Within r2SCAN, cobalt osmium boride (Co21Os2B6) in No. 225 is found to have an atomic volume of 9.7 A^3/atom.
Li2Sr2BN3 in No. 166 was studied in PBE, where its atomic volume equals 14.6 A^3/atom.